Simulation summary

| Crystal | Space group | System | Theory | Remark | Result | experimental value |
|---|---|---|---|---|---|---|
| SrCu2O2 | I41/amd | temperature: 300 | HSE06 hybrid DFT | - | lattice thermal conductivity (LTC) along the highest-LTC direction, HSE06-BTE, 300 K 2.44 W/m·K; mean lattice contribution to the thermal conductivity at 300 K with all elements monoisotopic (Boltzmann equation, HSE06) 2.29 W/m·K; 4-phonon scattering normalised by total scattering for heat-transporting modes at 300 K (phonon Boltzmann equation, HSE06 hybrid DFT) 20.5 %; phonon mean free path at 50% cumulative lattice thermal conductivity at 300 K (BTE, HSE06) 10.9 nm; lattice thermal conductivity along the a axis at 300 K from the Boltzmann transport equation with HSE06 2.20 W/m·K; lattice thermal conductivity along the b axis at 300 K from the Boltzmann transport equation with HSE06 2.20 W/m·K | - |
| rhombohedral BaSiF6 | R-3m | temperature: 300 | HSE06 hybrid DFT | - | lattice thermal conductivity (LTC) along the highest-LTC direction, HSE06-BTE, 300 K 2.80 W/m·K; mean lattice contribution to the thermal conductivity at 300 K with all elements monoisotopic (Boltzmann equation, HSE06) 2.17 W/m·K; 4-phonon scattering normalised by total scattering for heat-transporting modes at 300 K (phonon Boltzmann equation, HSE06 hybrid DFT) 36.8 %; phonon mean free path at 50% cumulative lattice thermal conductivity at 300 K (BTE, HSE06) 5.8 nm; lattice thermal conductivity along the a axis at 300 K from the Boltzmann transport equation with HSE06 1.84 W/m·K; lattice thermal conductivity along the b axis at 300 K from the Boltzmann transport equation with HSE06 1.84 W/m·K | - |
| orthorhombic LaRhO3 | Pnma | temperature: 300 | HSE06 hybrid DFT | - | lattice thermal conductivity (LTC) along the highest-LTC direction, HSE06-BTE, 300 K 6.76 W/m·K; mean lattice contribution to the thermal conductivity at 300 K with all elements monoisotopic (Boltzmann equation, HSE06) 6.28 W/m·K; 4-phonon scattering normalised by total scattering for heat-transporting modes at 300 K (phonon Boltzmann equation, HSE06 hybrid DFT) 6.7 %; phonon mean free path at 50% cumulative lattice thermal conductivity at 300 K (BTE, HSE06) 32.7 nm; lattice thermal conductivity along the a axis at 300 K from the Boltzmann transport equation with HSE06 6.22 W/m·K; lattice thermal conductivity along the b axis at 300 K from the Boltzmann transport equation with HSE06 5.80 W/m·K | thermal conductivity 1.5 W/(m K) (GdFeO3 type, polycrystal, 300 K) |
| Mo2O3 | R-3c | temperature: 300 | HSE06 hybrid DFT | without scattering by spins, k-mesh untested | lattice thermal conductivity (LTC) along the highest-LTC direction, HSE06-BTE, 300 K 14.52 W/m·K; mean lattice contribution to the thermal conductivity at 300 K with all elements monoisotopic (Boltzmann equation, HSE06) 7.87 W/m·K; lattice thermal conductivity along the a axis at 300 K from the Boltzmann transport equation with HSE06 4.28 W/m·K; lattice thermal conductivity along the b axis at 300 K from the Boltzmann transport equation with HSE06 4.28 W/m·K; component of the lattice thermal conductivity tensor along c at 300 K (DFT-HSE06, BTE) 14.52 W/m·K | - |
| zinc-blende ZnS | F-43m | - | HSE06 hybrid DFT | - | lattice thermal conductivity (LTC) along the highest-LTC direction, HSE06-BTE, 300 K 35.46 W/m·K; increase in lattice thermal conductivity on isotopic purification at 300 K (HSE06) 11.55 % | - |
| rhombohedral MgCN2 | R-3m | - | HSE06 hybrid DFT | - | lattice thermal conductivity (LTC) along the highest-LTC direction, HSE06-BTE, 300 K 25.84 W/m·K | - |
| trigonal Ca2GeO4 | P-3m1 | - | HSE06 hybrid DFT | - | lattice thermal conductivity (LTC) along the highest-LTC direction, HSE06-BTE, 300 K 6.57 W/m·K | - |
| monoclinic Ga4SnO8 | C2/m | - | HSE06 hybrid DFT | - | lattice thermal conductivity (LTC) along the highest-LTC direction, HSE06-BTE, 300 K 19.43 W/m·K | - |
| Cu2BeSnTe4 | I-4 | - | HSE06 hybrid DFT | - | lattice thermal conductivity (LTC) along the highest-LTC direction, HSE06-BTE, 300 K 8.33 W/m·K | - |
| tetragonal CuHg2InS4 | I-4 | temperature: 300 | HSE06 hybrid DFT | - | lattice thermal conductivity (LTC) along the highest-LTC direction, HSE06-BTE, 300 K 1.72 W/m·K; mean lattice contribution to the thermal conductivity at 300 K with all elements monoisotopic (Boltzmann equation, HSE06) 1.70 W/m·K; 4-phonon scattering normalised by total scattering for heat-transporting modes at 300 K (phonon Boltzmann equation, HSE06 hybrid DFT) 27.8 %; phonon mean free path at 50% cumulative lattice thermal conductivity at 300 K (BTE, HSE06) 67.2 nm; lattice thermal conductivity along the a axis at 300 K from the Boltzmann transport equation with HSE06 1.72 W/m·K; lattice thermal conductivity along the b axis at 300 K from the Boltzmann transport equation with HSE06 1.72 W/m·K | - |
| monoclinic BiScS3 | P2_1/m | temperature: 300 | HSE06+D3 | - | lattice thermal conductivity (LTC) along the highest-LTC direction, HSE06-BTE, 300 K 8.01 W/m·K; mean lattice contribution to the thermal conductivity at 300 K with all elements monoisotopic (Boltzmann equation, HSE06) 5.26 W/m·K; 4-phonon scattering normalised by total scattering for heat-transporting modes at 300 K (phonon Boltzmann equation, HSE06 hybrid DFT) 3.9 %; phonon mean free path at 50% cumulative lattice thermal conductivity at 300 K (BTE, HSE06) 88.9 nm; lattice thermal conductivity along the a axis at 300 K from the Boltzmann transport equation with HSE06 5.94 W/m·K; lattice thermal conductivity along the b axis at 300 K from the Boltzmann transport equation with HSE06 8.01 W/m·K | - |
| AgCuHgGeSe4 | I-4 | temperature: 300 | HSE06 hybrid DFT | - | lattice thermal conductivity (LTC) along the highest-LTC direction, HSE06-BTE, 300 K 1.11 W/m·K; mean lattice contribution to the thermal conductivity at 300 K with all elements monoisotopic (Boltzmann equation, HSE06) 1.08 W/m·K; 4-phonon scattering normalised by total scattering for heat-transporting modes at 300 K (phonon Boltzmann equation, HSE06 hybrid DFT) 25.0 %; phonon mean free path at 50% cumulative lattice thermal conductivity at 300 K (BTE, HSE06) 59.7 nm; lattice thermal conductivity along the a axis at 300 K from the Boltzmann transport equation with HSE06 1.11 W/m·K; lattice thermal conductivity along the b axis at 300 K from the Boltzmann transport equation with HSE06 1.11 W/m·K | - |
| LaRhSe3 | Pnma | - | HSE06 hybrid DFT | - | lattice thermal conductivity (LTC) along the highest-LTC direction, HSE06-BTE, 300 K 7.60 W/m·K | - |
| tetragonal Na4IrO4 | I4/m | temperature: 300 | HSE06 hybrid DFT | without scattering by spins | lattice thermal conductivity (LTC) along the highest-LTC direction, HSE06-BTE, 300 K 4.25 W/m·K; mean lattice contribution to the thermal conductivity at 300 K with all elements monoisotopic (Boltzmann equation, HSE06) 4.08 W/m·K; lattice thermal conductivity along the a axis at 300 K from the Boltzmann transport equation with HSE06 4.25 W/m·K; lattice thermal conductivity along the b axis at 300 K from the Boltzmann transport equation with HSE06 4.25 W/m·K; component of the lattice thermal conductivity tensor along c at 300 K (DFT-HSE06, BTE) 3.71 W/m·K | - |
| rhombohedral Sr2GaSbO6 | R-3 | temperature: 300 | HSE06 hybrid DFT | - | lattice thermal conductivity (LTC) along the highest-LTC direction, HSE06-BTE, 300 K 2.87 W/m·K; mean lattice contribution to the thermal conductivity at 300 K with all elements monoisotopic (Boltzmann equation, HSE06) 2.62 W/m·K; 4-phonon scattering normalised by total scattering for heat-transporting modes at 300 K (phonon Boltzmann equation, HSE06 hybrid DFT) 21.0 %; phonon mean free path at 50% cumulative lattice thermal conductivity at 300 K (BTE, HSE06) 1.9 nm; lattice thermal conductivity along the a axis at 300 K from the Boltzmann transport equation with HSE06 2.49 W/m·K; lattice thermal conductivity along the b axis at 300 K from the Boltzmann transport equation with HSE06 2.49 W/m·K | - |
| orthorhombic Er4O4S3 | Amm2 | temperature: 300 | HSE06 hybrid DFT | - | lattice thermal conductivity (LTC) along the highest-LTC direction, HSE06-BTE, 300 K 9.09 W/m·K; mean lattice contribution to the thermal conductivity at 300 K with all elements monoisotopic (Boltzmann equation, HSE06) 6.56 W/m·K; 4-phonon scattering normalised by total scattering for heat-transporting modes at 300 K (phonon Boltzmann equation, HSE06 hybrid DFT) 5.9 %; phonon mean free path at 50% cumulative lattice thermal conductivity at 300 K (BTE, HSE06) 24.2 nm; lattice thermal conductivity along the a axis at 300 K from the Boltzmann transport equation with HSE06 7.27 W/m·K; lattice thermal conductivity along the b axis at 300 K from the Boltzmann transport equation with HSE06 9.09 W/m·K | - |
| FeIrO4 | I41md | temperature: 300 | HSE06 hybrid DFT | without scattering by spins | lattice thermal conductivity (LTC) along the highest-LTC direction, HSE06-BTE, 300 K 17.95 W/m·K; mean lattice contribution to the thermal conductivity at 300 K with all elements monoisotopic (Boltzmann equation, HSE06) 17.58 W/m·K; lattice thermal conductivity along the a axis at 300 K from the Boltzmann transport equation with HSE06 17.30 W/m·K; lattice thermal conductivity along the b axis at 300 K from the Boltzmann transport equation with HSE06 17.30 W/m·K; component of the lattice thermal conductivity tensor along c at 300 K (DFT-HSE06, BTE) 17.95 W/m·K | - |
| wurtzite-derived Mg2PN3 | - | - | HSE06 hybrid DFT | - | lattice thermal conductivity (LTC) along the highest-LTC direction, HSE06-BTE, 300 K 32.97 W/m·K | - |
| triclinic Sc4Hf3O12 | P-1 | - | HSE06 hybrid DFT | - | lattice thermal conductivity (LTC) along the highest-LTC direction, HSE06-BTE, 300 K 3.45 W/m·K | - |
| rhombohedral Ba3Lu4O9 | R3 | temperature: 300 | HSE06 hybrid DFT | - | lattice thermal conductivity (LTC) along the highest-LTC direction, HSE06-BTE, 300 K 1.52 W/m·K; mean lattice contribution to the thermal conductivity at 300 K with all elements monoisotopic (Boltzmann equation, HSE06) 1.45 W/m·K; 4-phonon scattering normalised by total scattering for heat-transporting modes at 300 K (phonon Boltzmann equation, HSE06 hybrid DFT) 7.9 %; phonon mean free path at 50% cumulative lattice thermal conductivity at 300 K (BTE, HSE06) 6.3 nm; lattice thermal conductivity along the a axis at 300 K from the Boltzmann transport equation with HSE06 1.42 W/m·K; lattice thermal conductivity along the b axis at 300 K from the Boltzmann transport equation with HSE06 1.42 W/m·K | - |
| trigonal BaSb2O6 | P-31m | temperature: 300 | HSE06 hybrid DFT | - | lattice thermal conductivity (LTC) along the highest-LTC direction, HSE06-BTE, 300 K 10.81 W/m·K; mean lattice contribution to the thermal conductivity at 300 K with all elements monoisotopic (Boltzmann equation, HSE06) 8.53 W/m·K; 4-phonon scattering normalised by total scattering for heat-transporting modes at 300 K (phonon Boltzmann equation, HSE06 hybrid DFT) 8.0 %; phonon mean free path at 50% cumulative lattice thermal conductivity at 300 K (BTE, HSE06) 24.5 nm; lattice thermal conductivity along the a axis at 300 K from the Boltzmann transport equation with HSE06 10.81 W/m·K; lattice thermal conductivity along the b axis at 300 K from the Boltzmann transport equation with HSE06 10.81 W/m·K | - |
| chalcopyrite ZnSiP2 | - | - | HSE06 hybrid DFT | - | lattice thermal conductivity (LTC) along the highest-LTC direction, HSE06-BTE, 300 K 27.99 W/m·K | - |
| rhombohedral Ca4HgSe5 | R3m | - | HSE06 hybrid DFT | - | lattice thermal conductivity (LTC) along the highest-LTC direction, HSE06-BTE, 300 K 1.79 W/m·K | - |
| monoclinic HgGa2Se3 | C2/m | temperature: 300, grain: 20 | HSE06+D3 | - | lattice thermal conductivity (LTC) along the highest-LTC direction, HSE06-BTE, 300 K 4.65 W/m·K; mean lattice contribution to the thermal conductivity at 300 K with all elements monoisotopic (Boltzmann equation, HSE06) 2.39 W/m·K; 4-phonon scattering normalised by total scattering for heat-transporting modes at 300 K (phonon Boltzmann equation, HSE06 hybrid DFT) 17.0 %; phonon mean free path at 50% cumulative lattice thermal conductivity at 300 K (BTE, HSE06) 37.8 nm; lattice thermal conductivity along the a axis at 300 K from the Boltzmann transport equation with HSE06 1.07 W/m·K; lattice thermal conductivity along the b axis at 300 K from the Boltzmann transport equation with HSE06 4.65 W/m·K | - |